compound; system; method; remark; EB(W 4f7/2) (EF = 0, calibrated to one experimental line) [eV]; tungsten 4f7/2 core-electron binding energy shift (ΔCEBE) from the same level in the substrate [eV]; initial-state contribution to the W 4f7/2 core-level shift relative to the substrate peak [eV]; final-state term of ΔEB(W 4f7/2) relative to the substrate peak [eV]
adsorbate-free W (110) facet; "surface W atom (bonded to H and 10 W; level with the adsorbate-free surface's top heavy atom; one of 6 alike) beside reacted GeH4 (split into GeH (on W) and 3 × H (on W)), coverage 0.88 per nm²"; r2SCAN ΔSCF on r2SCAN+rVV10 geometries; "its lab check passed, but had no case like this; other products may be lower"; 31.20; -0.19; -0.01; -0.18